Calculations on the (01-11) surface of GaAsSe3 (space group P3m1) with r²SCAN+rVV10 (remark: perhaps lowered by a distortion) yield a γ_surf of 0.44 J/m².
With r2SCAN meta-GGA, we obtain for the (13-41) surface of La6Cu7Sb8 (space group R3) a γ_surf of 0.84 J/m².